Calculated properties

amorphous SiO2 with 4.1 OH/nm², band of the O-H stretch of weakly hydrogen-bonded OH bonded to Si (one mode per cell) at the reacting site after the step O-H* + O-Hf(NEtMe)3* → (O)2Hf(NEtMe)2* + HNEtMe (earlier: Hf(NEtMe)4 binds at O-H and loses NEtMe as HNEtMe), lateral cell size 1.5 nm² | r²SCAN+rVV10 (remark: one small patch, and a learned potential made the glass; the product may have lower forms) | mean length of the stretching bonds: 0.965 Å | Cartesian force constant between the bond's two atoms (along the bond): 48.3 eV/Å² | hydrogen-bond length from H to O: 2.51 Å
surface-hydroxylated α-Al2O3(0001) with bridge-bonded OH at an areal density of 15.3 nm⁻², band of the O-H stretch of hydrogen-bonded OH bonded to Hf (one mode per cell) at the reacting site after the step O-H* + O-Hf(OH)3* → (O)2Hf(OH)2* + H2O (earlier: HfCl4 binds at O-H and loses Cl as HCl, then H2O replaces the grafted group's Cl with OH, releasing HCl (three times)), lateral cell size 1.4 nm² | DFT-PBEsol (remark: the product may have lower forms) | mean length of the stretching bonds: 0.982 Å
hydroxylated m-HfO2(-111) with 2.3 terminal and 2.3 bridging OH groups per nm², band of the symmetric Hf-O stretch of OH bonded to two Hf (mixed with the bend of OH bonded to two Hf; Hf-O stretch of OH bonded to two Hf; 2 modes per cell) at the reacting site after the step O-H* + HfCl4 → O-HfCl3* + HCl, lateral cell size 1.3 nm² | DFT-PBEsol (remark: the product may have lower forms) | mean length of the stretching bonds: 2.104 Å
clean Mo(110), band of the symmetric Mo-O stretch of O bonded to three Mo (one mode per cell) at the reacting site after the step OH* → O* + H* (earlier: OH is adsorbed alone), lateral cell size 1.1 nm² | r²SCAN+rVV10 (remark: the product may have lower forms) | mean length of the stretching bonds: 2.052 Å | Cartesian force constant between the bond's two atoms (along the bond): 7.9 eV/Å²
clean Si(001)-(2×1) surface, band of the symmetric Si-Cl stretch of Cl bonded to Si (mixed with the Ge-Si stretch of Si bonded to three Cl and Ge; the higher in wavenumber of 2 such; one mode per cell) at the reacting site after the step SiHCl3(g) → SiCl3* + H* (at the two atoms of one dimer (bare Si and bare Ge)), lateral cell size 2.4 nm² | rev-vdW-DF2 (remark: the product may have lower forms) | mean length of the stretching bonds: 2.072 Å
β-Si3N4(10-10) surface terminated with 4.5 NH2 and 4.5 NH per nm², band of the Si-N stretch of NH2 bonded to Si (mixed with the motion of the slab's own bonds; 6 modes per cell) at the reacting site before the step N-H* + HfCl4 → N-HfCl3* + HCl, lateral cell size 1.3 nm² | rev-vdW-DF2 | mean length of the stretching bonds: 1.742 Å
Ge(100)-(2×1):H,SH (one of each per dimer, SH at the same end of every dimer in a row), band of the symmetric C-H stretch of CH3 bonded to N (6 modes per cell) at the reacting site after the step S-H* + Hf(NMe2)4 → S-Hf(NMe2)3* + HNMe2, lateral cell size 1.3 nm² | r²SCAN+rVV10 (remark: the product may have lower forms) | mean length of the stretching bonds: 1.100 Å | Cartesian force constant between the bond's two atoms (along the bond): 27.6 eV/Å²
amorphous InGaZnO4 with 6.9 OH/nm², band of the C-C stretch of CH3 bonded to C (mixed with the rock of CH3 bonded to C; the higher in wavenumber of 2 such; one mode per cell) at the reacting site after the step O-AlMe(OiPr)* + H2O → O-Al(OH)(OiPr)* + CH4 (earlier: AlMe2(OiPr) monomer binds at O-H and loses Me as CH4), lateral cell size 1.2 nm² | r²SCAN+rVV10 (remark: one small patch, and a learned potential made the glass; the product may have lower forms) | mean length of the stretching bonds: 1.515 Å | Cartesian force constant between the bond's two atoms (along the bond): 18.9 eV/Å² | share of the named motion in the band: 58 %
clean Ru(0001), band of the N-C stretch of CH2 bonded to N and Ru (mixed with the N-C stretch of CH3 bonded to N; one mode per cell) at the reacting site after the step NMe2* → MeN=CH2* + H* (earlier: NMe2 is adsorbed alone), lateral cell size 1.0 nm² | rev-vdW-DF2 (remark: the product may have lower forms) | mean length of the stretching bonds: 1.445 Å